monoclinic HfO2 in P2_1/c, Hf_{i}, overall spin moment 0 μB when the defect charge is +4, 1 μB when it is +3 by HSE06 hybrid DFT (remark: an unsure charge correction) => configuration coordinate displacement ΔQ for the +4/+3 transition 1.93 amu^½ Å, max. atomic displacement, +4/+3 0.09 angstrom
diamond-cubic Ge in Fd-3m, Co on Ge's site, net spin 2 μB at charge -1 and 3 μB at charge -2 by DD-r2SCAN (remark: depends on the cell's size; this level is far from its measurements) => configuration coordinate displacement ΔQ for the -1/-2 transition 1.13 amu^½ Å, max. atomic displacement, -1/-2 0.04 angstrom
alpha-GaN, Si_{N}, overall spin moment 0 μB when the defect charge is +5, 1 μB when it is +4 by r2SCAN meta-GGA (remark: it has rearranged away from the named sites; one charge is never the lowest (negative U); the same atoms are lower as another defect; an unsure charge correction) => configuration coordinate displacement ΔQ for the +5/+4 transition 5.42 amu^½ Å, max. atomic displacement, +5/+4 0.52 angstrom
α-Al2O3 in R-3c, C_{i}, total magnetic moment 1 μB for q = +1 and 0 μB for q = 0, metastable configuration at q = +1 by HSE06 hybrid DFT (remark: one charge is never the lowest (negative U)) => configuration coordinate displacement ΔQ for the +1/0 transition 1.30 amu^½ Å, max. atomic displacement, +1/0 0.10 angstrom
an O vacancy near the interface of amorphous Al2O3 on amorphous SiO2, 4.5 Å into the amorphous SiO2 from interface 2, at a site bonded to 2 Si by HSE06 hybrid DFT (remark: one site in one model; not converged with the cell's size; this method missed its lab check; includes rebonding) => configuration coordinate displacement ΔQ for the +2/0 transition 12.9 amu^½ Å
wurtzite ZnO in P63mc, N on O's site, net spin 2 μB at charge +1 and 1 μB at charge 0 by HSE06 hybrid DFT (remark: one charge is never the lowest (negative U)) => configuration coordinate displacement ΔQ for the +1/0 transition 3.28 amu^½ Å, max. atomic displacement, +1/0 0.22 angstrom
β-Si3N4, nearest-neighbor Ge_{Si}–v_{N} pair, N site surrounded by 3 Si atoms averaging 1.73 Å away, m_tot(q = +3) = 0 μB, m_tot(q = +2) = 1 μB by HISS (remark: one charge is never the lowest (negative U)) => configuration coordinate displacement ΔQ for the +3/+2 transition 5.98 amu^½ Å, max. atomic displacement, +3/+2 0.67 angstrom
4H-SiC, Ta_{i}, overall spin moment 0 μB when the defect charge is +1, 1 μB when it is 0 by r2SCAN meta-GGA => configuration coordinate displacement ΔQ for the +1/0 transition 3.47 amu^½ Å, max. atomic displacement, +1/0 0.41 angstrom